When CaCu5-type YCu5 (P6/mmm) is calculated with r2SCAN + Boltzmann transport (remark: this method missed its lab check), the λ_a at 295 K, electron mean free path from (ρλ)_a/ρ_ph,a is 11.3 nm, the EMFP at 295 K, ∥ c (ρλ product / phonon-limited resistivity) is 11.2 nm, the current-weighted average electronic mean free path in the a direction at 295 K is 11.9 nm and the λ_e along c (current-weighted, T = 295 K) is 11.8 nm.